At the PBEsol level, SrAgCuGe$_2$ [I$\bar{4}$m2, no. 119] shows a volume of 19.5 Å³ per atom. According to MACE-MPA-0 (machine-learned potential), YAg$_2$Al$_3$ [P6/mmm, no. 191] has a volume of 18.9 Å³ per atom.